Computed values

Within vdW-DF-cx, Ta_Ti in a sheet of TiPtSe₄ (1 in 6) is found to have a work function of 4.72 eV.